| formula | space group | method | volume [Å³ per atom] |
|---|---|---|---|
| orthorhombic Ti2Co3Cu3 | Fmmm, No. 69 | MACE-MPA-0 (machine-learned potential) | 12.1 |
| monoclinic Ca4Cd2AsPSb2 | Cm, No. 8 | SCAN+rVV10 | 27.0 |
| Ca2YLu3O8 | Cm | MACE-MPA-0 (machine-learned potential) | 13.7 |
| orthorhombic KRbMnF5 | Pmmm, No. 47 | GGA-PBEsol | 17.8 |